DFT results

Ni5AgCu4Al2 (No. 8) by r²SCAN → average of the 14 shortest interatomic distances from the Al site 2.657 angstrom